Calculated properties

## bulk rock salt (Fm-3m) AlN
LDA on r2SCAN+rVV10 geometries results
remark: not checked against measurements
relative energy (bulk P63mc wurtzite taken as zero): 188.1 meV per cation